Calculated properties

We ran r2SCAN on HSE06 geometries on the C-Al pair (CO–AlZr) in m-ZrO2 (charge +2, spin 1/2, on the O site with 3 Zr at a mean 2.09 Å, about C1 symmetry, nucleus: Zr with 7 O at 2.08 to 2.30 Å, 3.21 Å from the atom with the most spin) and found that its quadrupole coupling eQVzz/h of ⁹¹Zr is -30.0 MHz and its net spin on the atom (in its Voronoi cell) is 0.015 electrons.